{"formula": "V2GaN", "sg": "P6_3/mmc, No. 194", "case": "+1% axial strain in the [0001] direction", "xc": "PBE", "lattice constant a [Å]": 2.913, "lattice constant c [Å]": 12.90, "density [g/cm³]": 6.507, "mean distance to the nearest neighbour [Å]": 2.181, "shortest distance from N to its first shell of neighbours [Å]": 2.002, "longest distance from N to its first shell of neighbours [Å]": 2.002, "expt.": "unstrained V2GaN (Cr2AlC type, P63/mmc): c = 12.93 Å"}